DFT results

Q: What does DFT (LDA) give for a neutral O interstitial in ScBiSe [P4/nmm] (24-atom cell, from the pure elements) (remark: doubtful: it includes the strain energy of another functional's geometry)?
A: The formation energy is -4.25 eV.

Q: What does PBEsol+D3(BJ)-ATM give for a (101)-oriented surface of U2N2Te [I4/mmm, No. 139] (d_slab = 3.7 Å)?
A: The magnetic moment is 0.80 μB/atom.

Q: What does hybrid DFT (HSE06) give for Na5LiO6 [R32, No. 155]?
A: The volume is 12.2 Å^3/atom.

Q: What does HSE12s give for the neutral H(i) defect in ZrIn6 [Fm-3m, No. 225] (28-atom supercell)?
A: The density of states N(E) averaged over approximately E_F ± 0.4 eV is 0.463 states/eV per atom.

Q: What does DFT (PBEsol) give for a (001)-oriented surface of HfFeGe [P4/nmm, No. 129] (d_slab = 12.4 Å)?
A: The surface formation energy is 1.25 J/m2.

Task: estimate the HSEsol+SOC result for a (001)-oriented surface of nickel monogermanide [P4/nmm, No. 129] (d_slab = 9.6 Å).
Answer: calculated band gap 0.00 eV

Task: estimate the PET-OMat-S (machine-learned potential) result for the Ba(La) defect (next to 4 Fe and 10 Sn) in La3Fe2Sn7 [P2/m, No. 10] (on 1 of 6 sublattice sites).
Answer: substitution energy E_sub 0.71 eV

Q: What does vdW-DF-C09 give for the Pb(Sb) defect in SnSb3 [R-3m, No. 166] (on 1 of 24 sublattice sites)?
A: The density of states N(E) averaged over approximately E_F ± 0.4 eV is 0.384 states/eV per atom.

Task: estimate the DFT (PBEsol) result for the (10-10) surface of Mg3Y3AgZn2 [P-62m] (19.4 Å film).
Answer: surface formation energy 1.33 J/m2

Task: estimate the HISS result for ScAgAl [P-62c, No. 190].
Answer: density of states N(E) averaged over approximately E_F ± 0.4 eV 0.270 states/eV per atom

Q: What does r²SCAN+D3(BJ) give for a neutral Te interstitial in PtSeTe [P-3m1] (24-atom cell)?
A: The density of states N(E) averaged over approximately E_F ± 0.4 eV is 0.323 states/eV per atom.

Q: What does hybrid DFT (HSE06) give for the Cr(Mo) defect (8-fold site) in Ti2Mo3 [R-3m, No. 166] (on 1 of 21 sublattice sites)?
A: The density of states N(E) averaged over approximately E_F ± 0.4 eV is 0.810 states/eV per atom.